Relaxed structures from a DFT study of Mo on Si's site at the 90° Shockley partial in Si (Fd-3m)

They can include metastable forms and reference structures, such as a clean host or a free molecule. Learned potentials proposed many of the starting structures, and made any amorphous part.

The defect in the dipole's cell (MoSi575, charge +2), relaxed in r2SCAN:
576
Lattice="18.8602 -18.9094 0.0129 21.0645 18.9094 -0.0214 0 0 15.3992" pbc="T T T"
Si 19.622 -16.152 0.015
Si 21.816 -15.352 0.02
Si 15.042 -13.017 0.011
Si 21.726 -12.991 0.015
Si 17.268 -12.216 0.015
Si 23.914 -12.164 0.015
Si 10.541 -9.868 0.018
Si 17.252 -9.846 0.014
Si 23.896 -9.819 0.014
Si 19.48 -9.059 0.014
Si 19.523 -6.695 0.017
Si 26.134 -6.697 0.01
Si 8.261 -5.884 0.012
Si 15.07 -5.903 0.01
Si 21.753 -5.902 0.014
Si 28.347 -5.941 0.031
Si 8.185 -3.511 0
Si 15.174 -3.535 0.011
Si 21.872 -3.542 0.017
Si 3.677 -2.758 0.018
Si 17.45 -2.763 0.013
Si 24.109 -2.746 0.011
Si 17.752 -0.413 0.022
Si 24.421 -0.398 -0.006
Si 1.064 0.393 0.019
Si 19.994 0.391 0.009
Si 20.264 2.744 0.016
Si 26.978 2.72 0.013
Si 33.957 2.67 -0.002
Si 7.332 2.787 0.005
Si 13.743 2.885 0.022
Si 29.28 3.442 0.047
Si 22.51 3.541 0.019
Si 36.178 3.522 -0.007
Si 15.954 3.592 0.013
Si 29.341 5.84 0.032
Si 16.017 5.928 0.012
Si 22.618 5.902 0.012
Si 31.59 6.637 0.003
Si 18.227 6.699 0.008
Si 24.859 6.682 0.018
Si 18.251 9.047 0.004
Si 24.893 9.05 0.008
Si 11.64 9.055 -0.008
Si 13.851 9.805 0.024
Si 20.457 9.843 0
Si 27.127 9.833 0.016
Si 20.422 12.201 -0.008
Si 27.104 12.208 0.002
Si 22.632 12.992 -0.006
Si 22.53 15.354 -0.012
Si 28.401 -3.599 0.054
Si 30.591 -2.825 0.057
Si 3.332 -0.4 0.078
Si 7.623 0.424 0.076
Si 13.831 12.136 0.05
Si 13.352 0.603 0.271
Si 31.191 -0.616 0.74
Si 11.135 0.609 1.261
Si 33.375 -0.626 1.718
Si 11.723 -3.429 1.811
Si 10.573 2.859 1.765
Si 16.292 -16.154 1.928
Si 18.501 -15.354 1.938
Si 18.404 -12.994 1.936
Si 25.015 -12.961 1.926
Si 13.882 -12.261 1.936
Si 20.615 -12.204 1.937
Si 13.886 -9.868 1.93
Si 20.59 -9.844 1.937
Si 27.184 -9.821 1.912
Si 16.127 -9.068 1.941
Si 29.406 -9.102 1.929
Si 9.428 -9.04 1.945
Si 22.801 -9.045 1.939
Si 29.405 -6.781 1.939
Si 16.168 -6.691 1.945
Si 22.837 -6.691 1.941
Si 9.436 -6.636 1.933
Si 18.416 -5.913 1.943
Si 25.053 -5.909 1.934
Si 11.689 -5.828 1.873
Si 25.15 -3.555 1.942
Si 4.832 -3.533 1.946
Si 18.529 -3.547 1.949
Si 33.77 -2.916 1.921
Si 20.782 -2.755 1.941
Si 14.062 -2.707 1.916
Si 21.044 -0.4 1.942
Si 27.598 -0.419 1.942
Si 23.304 0.398 1.915
Si 37.645 0.391 1.863
Si 16.97 2.743 1.942
Si 23.608 2.748 1.944
Si 4.063 2.76 1.934
Si 32.707 3.378 1.923
Si 19.194 3.535 1.943
Si 6.219 3.604 1.907
Si 12.709 3.72 1.926
Si 32.707 5.795 1.921
Si 19.3 5.893 1.934
Si 25.977 5.884 1.942
Si 12.731 6.027 1.934
Si 14.95 6.721 1.937
Si 21.521 6.691 1.936
Si 8.337 6.764 1.867
Si 14.956 9.049 1.942
Si 28.262 9.039 1.942
Si 21.558 9.054 1.928
Si 17.155 9.835 1.926
Si 23.781 9.846 1.93
Si 17.119 12.181 1.918
Si 23.757 12.212 1.923
Si 19.31 12.985 1.915
Si 25.98 13.009 1.926
Si 19.202 15.341 1.9
Si 21.39 16.144 1.906
Si 21.036 18.5 1.898
Si 31.589 -5.99 1.989
Si 31.574 -3.649 2.029
Si 27.364 -2.78 1.97
Si 7.058 -2.708 1.957
Si 14.535 -0.379 2.018
Si 4.466 0.412 1.997
Si 16.756 0.388 1.972
Si 30.359 2.645 2.019
Si 25.889 3.511 1.953
Si 28.237 6.642 1.968
Si 6.78 -0.343 2.108
Si 29.799 0.331 2.344
Si 11.236 -0.347 3.471
Si 34.295 0.348 3.685
Si 9.463 3.677 3.7
Si 26.087 -9.073 3.844
Si 12.773 -9.034 3.848
Si 12.794 -6.634 3.828
Si 10.662 -2.653 3.759
Si 36.582 -0.417 3.781
Si 1.069 0.4 3.828
Si 26.522 0.37 3.842
Si 33.974 2.707 3.819
Si 13.683 2.774 3.834
Si 36.198 3.532 3.829
Si 9.443 6.002 3.769
Si 18.242 9.027 3.847
Si 20.416 12.193 3.84
Si 27.146 12.259 3.848
Si 22.622 12.986 3.842
Si 22.515 15.346 3.831
Si 18.112 16.142 3.828
Si 19.625 -16.147 3.863
Si 21.819 -15.348 3.869
Si 15.054 -13.01 3.856
Si 21.72 -12.994 3.864
Si 17.278 -12.216 3.861
Si 23.917 -12.199 3.86
Si 10.544 -9.87 3.864
Si 23.885 -9.852 3.861
Si 17.257 -9.849 3.861
Si 19.483 -9.064 3.862
Si 19.523 -6.701 3.864
Si 26.094 -6.743 3.858
Si 28.31 -6.041 3.857
Si 15.057 -5.876 3.868
Si 21.747 -5.907 3.864
Si 8.323 -5.803 3.866
Si 28.335 -3.732 3.871
Si 34.826 -3.632 3.871
Si 15.135 -3.499 3.877
Si 21.858 -3.549 3.866
Si 8.31 -3.388 3.857
Si 3.654 -2.763 3.858
Si 17.43 -2.751 3.877
Si 24.083 -2.759 3.864
Si 3.309 -0.405 3.861
Si 17.73 -0.4 3.939
Si 24.304 -0.402 3.862
Si 13.436 0.417 3.912
Si 19.997 0.39 3.901
Si 20.27 2.745 3.87
Si 26.98 2.703 3.897
Si 7.285 2.889 3.86
Si 15.903 3.535 3.862
Si 22.514 3.541 3.867
Si 29.349 5.826 3.914
Si 15.996 5.886 3.858
Si 22.626 5.907 3.86
Si 31.6 6.635 3.854
Si 18.209 6.674 3.856
Si 24.868 6.693 3.861
Si 11.639 6.762 3.855
Si 11.637 9.082 3.86
Si 24.908 9.068 3.854
Si 13.854 9.812 3.862
Si 20.448 9.832 3.85
Si 27.147 9.868 3.858
Si 13.84 12.141 3.878
Si 16.028 12.938 3.855
Si 30.472 -2.866 3.986
Si 29.313 3.426 3.972
Si 7.691 0.599 4.125
Si 29.901 -0.628 4.536
Si 9.898 0.599 5.126
Si 27.71 -0.611 5.586
Si 10.438 2.844 5.632
Si 11.714 -3.437 5.744
Si 33.442 -0.435 5.694
Si 37.701 0.398 5.702
Si 8.35 6.742 5.719
Si 21.097 18.509 5.742
Si 16.285 -16.154 5.782
Si 18.496 -15.359 5.791
Si 18.4 -12.997 5.791
Si 25.011 -12.948 5.8
Si 13.933 -12.207 5.783
Si 20.612 -12.211 5.791
Si 20.582 -9.852 5.791
Si 13.912 -9.831 5.772
Si 27.19 -9.833 5.765
Si 16.147 -9.051 5.785
Si 22.792 -9.063 5.786
Si 29.399 -9.073 5.795
Si 9.428 -9.045 5.79
Si 29.4 -6.75 5.801
Si 16.183 -6.682 5.785
Si 22.819 -6.713 5.791
Si 9.435 -6.644 5.787
Si 31.61 -6.018 5.817
Si 18.428 -5.909 5.79
Si 25.031 -5.945 5.785
Si 11.684 -5.834 5.767
Si 31.59 -3.695 5.845
Si 25.098 -3.607 5.793
Si 4.811 -3.544 5.779
Si 18.543 -3.549 5.793
Si 27.307 -2.897 5.78
Si 20.794 -2.754 5.797
Si 33.714 -2.802 5.763
Si 7.026 -2.707 5.772
Si 14.025 -2.702 5.826
Si 21.081 -0.403 5.817
Si 4.293 0.403 5.821
Si 23.319 0.402 5.812
Si 16.956 2.738 5.794
Si 4.061 2.77 5.785
Si 23.602 2.754 5.798
Si 19.187 3.529 5.791
Si 25.872 3.53 5.8
Si 32.853 3.511 5.78
Si 6.225 3.624 5.803
Si 12.653 3.574 5.76
Si 12.698 5.919 5.767
Si 19.296 5.891 5.784
Si 25.97 5.898 5.791
Si 32.777 5.885 5.773
Si 14.916 6.675 5.776
Si 21.52 6.685 5.784
Si 28.223 6.673 5.806
Si 14.942 9.012 5.776
Si 21.555 9.049 5.776
Si 28.256 9.058 5.786
Si 17.15 9.798 5.772
Si 23.778 9.838 5.777
Si 17.132 12.14 5.762
Si 23.749 12.206 5.768
Si 19.313 12.98 5.763
Si 25.97 13.001 5.768
Si 19.223 15.34 5.751
Si 21.41 16.146 5.759
Si 6.509 -0.375 5.885
Si 16.603 0.395 5.866
Si 30.631 2.685 5.874
Si 14.276 -0.342 5.959
Si 31.265 0.379 6.108
Si 9.804 -0.378 7.314
Si 10.41 -2.684 7.6
Si 26.805 0.339 7.61
Si 34.516 0.368 7.599
Si 9.458 3.668 7.592
Si 9.433 5.992 7.647
Si 19.619 -16.151 7.722
Si 21.815 -15.353 7.723
Si 15.06 -12.997 7.714
Si 21.724 -12.993 7.718
Si 17.283 -12.205 7.718
Si 23.913 -12.166 7.717
Si 10.548 -9.86 7.717
Si 17.258 -9.837 7.717
Si 23.894 -9.821 7.715
Si 12.784 -9.052 7.7
Si 19.485 -9.054 7.717
Si 26.104 -9.042 7.691
Si 12.817 -6.667 7.679
Si 19.526 -6.69 7.721
Si 26.131 -6.701 7.708
Si 8.26 -5.882 7.71
Si 15.075 -5.899 7.712
Si 21.755 -5.901 7.719
Si 28.346 -5.942 7.724
Si 28.396 -3.598 7.731
Si 34.832 -3.648 7.651
Si 8.183 -3.509 7.7
Si 15.178 -3.532 7.715
Si 21.871 -3.539 7.726
Si 3.677 -2.756 7.721
Si 17.455 -2.761 7.72
Si 24.109 -2.75 7.721
Si 17.765 -0.412 7.736
Si 24.483 -0.406 7.682
Si 36.72 -0.415 7.654
Si 1.056 0.393 7.739
Si 20.014 0.389 7.733
Si 20.266 2.743 7.72
Si 27.027 2.703 7.687
Si 34.005 2.704 7.708
Si 7.329 2.787 7.705
Si 13.74 2.885 7.721
Si 29.33 3.448 7.731
Si 22.511 3.538 7.722
Si 36.215 3.545 7.702
Si 15.951 3.593 7.712
Si 29.358 5.844 7.714
Si 16.015 5.929 7.708
Si 22.618 5.901 7.713
Si 31.606 6.649 7.697
Si 11.64 6.733 7.687
Si 18.225 6.699 7.708
Si 24.859 6.681 7.715
Si 18.25 9.046 7.704
Si 11.64 9.057 7.693
Si 24.892 9.05 7.706
Si 13.861 9.782 7.701
Si 20.456 9.844 7.7
Si 27.122 9.843 7.707
Si 13.852 12.104 7.707
Si 20.423 12.203 7.693
Si 27.101 12.216 7.697
Si 16.035 12.923 7.672
Si 22.632 12.995 7.696
Si 22.53 15.357 7.692
Si 18.121 16.129 7.67
Si 30.613 -2.884 7.802
Si 3.327 -0.399 7.787
Si 7.617 0.424 7.774
Si 13.349 0.603 7.971
Si 31.181 -0.638 8.241
Si 11.131 0.608 8.959
Si 33.335 -0.63 9.346
Si 11.722 -3.427 9.511
Si 10.572 2.859 9.464
Si 16.292 -16.157 9.648
Si 18.501 -15.354 9.648
Si 18.405 -12.993 9.643
Si 25.015 -12.961 9.628
Si 13.889 -12.255 9.638
Si 20.617 -12.203 9.642
Si 13.891 -9.861 9.632
Si 20.594 -9.842 9.64
Si 27.183 -9.822 9.613
Si 16.131 -9.064 9.643
Si 29.401 -9.097 9.633
Si 9.43 -9.036 9.642
Si 22.805 -9.041 9.641
Si 29.403 -6.774 9.639
Si 16.173 -6.686 9.648
Si 22.846 -6.687 9.643
Si 9.436 -6.633 9.631
Si 18.422 -5.908 9.647
Si 25.063 -5.903 9.636
Si 11.689 -5.825 9.572
Si 4.83 -3.534 9.649
Si 25.169 -3.548 9.648
Si 33.783 -2.917 9.59
Si 14.061 -2.706 9.616
Si 23.403 0.386 9.636
Si 37.65 0.388 9.635
Si 16.968 2.748 9.643
Si 23.629 2.743 9.636
Si 4.063 2.759 9.637
Si 32.731 3.392 9.626
Si 19.193 3.537 9.643
Si 25.911 3.495 9.631
Si 6.219 3.604 9.609
Si 12.708 3.72 9.626
Si 32.715 5.807 9.619
Si 19.298 5.894 9.635
Si 25.985 5.875 9.63
Si 12.73 6.027 9.634
Si 14.95 6.72 9.634
Si 21.52 6.693 9.635
Si 28.234 6.664 9.637
Si 8.336 6.763 9.568
Si 14.957 9.046 9.637
Si 21.556 9.056 9.629
Si 28.259 9.054 9.628
Si 17.155 9.834 9.626
Si 23.78 9.846 9.629
Si 17.118 12.18 9.62
Si 23.755 12.213 9.623
Si 19.311 12.983 9.618
Si 25.979 13.009 9.627
Si 19.203 15.337 9.608
Si 21.391 16.142 9.615
Si 21.04 18.499 9.637
Si 31.626 -6.104 9.662
Si 31.651 -3.805 9.656
Si 18.539 -3.542 9.656
Si 20.796 -2.751 9.652
Si 27.391 -2.778 9.663
Si 7.057 -2.708 9.658
Si 14.533 -0.378 9.718
Si 21.107 -0.4 9.656
Si 27.67 -0.428 9.662
Si 4.465 0.411 9.703
Si 16.753 0.393 9.674
Si 30.392 2.674 9.707
Si 6.78 -0.343 9.81
Si 29.892 0.352 9.864
Si 11.233 -0.347 11.168
Si 9.464 3.675 11.4
Si 26.102 -9.05 11.546
Si 12.773 -9.032 11.548
Si 12.794 -6.632 11.528
Si 10.661 -2.653 11.459
Si 36.476 -0.437 11.508
Si 34.101 0.265 11.457
Si 1.08 0.4 11.549
Si 33.929 2.653 11.536
Si 13.683 2.775 11.533
Si 36.163 3.503 11.539
Si 9.443 6 11.469
Si 31.599 6.642 11.549
Si 18.239 9.03 11.55
Si 24.91 9.065 11.549
Si 20.413 12.192 11.545
Si 27.147 12.256 11.547
Si 22.621 12.983 11.545
Si 22.512 15.342 11.539
Si 18.098 16.138 11.531
Si 19.63 -16.147 11.57
Si 21.822 -15.344 11.573
Si 15.036 -13.031 11.561
Si 21.726 -12.988 11.566
Si 17.265 -12.227 11.565
Si 23.923 -12.188 11.562
Si 10.546 -9.865 11.563
Si 17.254 -9.856 11.564
Si 23.898 -9.837 11.562
Si 19.482 -9.064 11.564
Si 19.531 -6.699 11.566
Si 26.125 -6.711 11.561
Si 28.342 -5.98 11.566
Si 15.057 -5.874 11.569
Si 21.76 -5.899 11.567
Si 8.323 -5.804 11.565
Si 28.4 -3.646 11.58
Si 34.808 -3.625 11.568
Si 15.134 -3.497 11.577
Si 21.885 -3.539 11.572
Si 8.311 -3.389 11.556
Si 30.634 -3 11.585
Si 3.653 -2.767 11.564
Si 17.43 -2.748 11.576
Si 24.122 -2.742 11.575
Si 3.316 -0.408 11.572
Si 17.735 -0.398 11.633
Si 24.444 -0.395 11.6
Si 13.431 0.418 11.609
Si 20.008 0.391 11.589
Si 26.729 0.359 11.649
Si 20.276 2.745 11.565
Si 26.99 2.718 11.592
Si 7.287 2.888 11.56
Si 15.901 3.542 11.563
Si 22.524 3.539 11.557
Si 29.273 3.507 11.607
Si 15.993 5.894 11.562
Si 22.629 5.905 11.555
Si 29.337 5.881 11.583
Si 18.208 6.677 11.556
Si 24.873 6.689 11.552
Si 11.639 6.762 11.555
Si 11.636 9.081 11.56
Si 13.861 9.789 11.57
Si 20.446 9.832 11.552
Si 27.148 9.865 11.555
Si 13.849 12.107 11.59
Si 16.022 12.941 11.554
Si 7.695 0.598 11.825
Si 30.603 -0.692 11.866
Si 9.901 0.599 12.827
Si 10.44 2.844 13.332
Si 11.713 -3.438 13.443
Si 32.962 -0.516 13.416
Si 37.654 0.381 13.394
Si 8.35 6.741 13.418
Si 21.07 18.504 13.441
Si 16.271 -16.166 13.482
Si 18.485 -15.364 13.49
Si 18.398 -13 13.49
Si 25.013 -12.948 13.5
Si 13.903 -12.236 13.482
Si 20.612 -12.207 13.491
Si 13.897 -9.85 13.472
Si 20.591 -9.844 13.49
Si 27.189 -9.835 13.465
Si 16.136 -9.063 13.484
Si 29.395 -9.075 13.493
Si 9.427 -9.046 13.49
Si 22.804 -9.044 13.485
Si 29.395 -6.753 13.505
Si 16.178 -6.691 13.483
Si 22.848 -6.688 13.491
Si 9.434 -6.646 13.487
Si 31.608 -6.053 13.53
Si 18.425 -5.914 13.487
Si 25.067 -5.899 13.486
Si 11.682 -5.835 13.466
Si 18.543 -3.552 13.488
Si 4.815 -3.55 13.48
Si 25.182 -3.547 13.493
Si 20.795 -2.754 13.49
Si 27.411 -2.781 13.509
Si 33.7 -2.797 13.468
Si 7.028 -2.709 13.472
Si 14.022 -2.702 13.524
Si 27.998 -0.484 13.516
Si 21.087 -0.403 13.501
Si 4.308 0.404 13.522
Si 23.33 0.403 13.492
Si 16.956 2.741 13.491
Si 30.481 2.702 13.497
Si 4.067 2.77 13.484
Si 23.603 2.756 13.493
Si 19.19 3.53 13.485
Si 25.869 3.538 13.497
Si 32.783 3.451 13.481
Si 6.228 3.625 13.503
Si 12.655 3.574 13.459
Si 32.737 5.846 13.476
Si 12.699 5.919 13.467
Si 19.297 5.892 13.482
Si 25.967 5.902 13.488
Si 14.915 6.68 13.487
Si 21.523 6.684 13.48
Si 28.221 6.672 13.509
Si 14.938 9.019 13.497
Si 21.557 9.047 13.475
Si 28.255 9.056 13.488
Si 17.146 9.803 13.474
Si 23.781 9.834 13.475
Si 17.12 12.146 13.466
Si 23.751 12.201 13.468
Si 19.305 12.98 13.467
Si 25.973 12.995 13.47
Si 19.204 15.339 13.457
Si 21.396 16.142 13.462
Si 31.611 -3.744 13.558
Si 6.518 -0.377 13.586
Si 16.596 0.397 13.555
Si 14.271 -0.341 13.654
Mo 30.478 0.295 13.961
Si 9.809 -0.378 15.015
Si 34.335 0.318 15.216
Si 10.411 -2.685 15.3
Si 36.605 -0.422 15.309
Si 26.71 0.367 15.344
Si 9.46 3.668 15.292
Si 9.435 5.992 15.346
Si 12.777 -9.059 15.399
Si 26.104 -9.039 15.389
Si 12.814 -6.672 15.377
Si 34.801 -3.645 15.364
Si 11.642 6.732 15.385
Si 16.021 12.929 15.379
Si 18.092 16.133 15.372
